Computed values

We ran DFT (PBEsol) on the (100) face of MgZnGa intermetallic (No. 12) (11.3 Å thin film) and found that its vacuum work function is 3.79 eV.